CrFe2S4 (space group Cm) | DFT-PBEsol | V/N 12.9 Å3/atom